compound & space group & functional & remark & ω_max(Γ) [cm^-1] \\
\hline
W2GePt3 & No. 8 & PET-OMAD-S (machine-learned potential) & without LO-TO splitting & 247 \\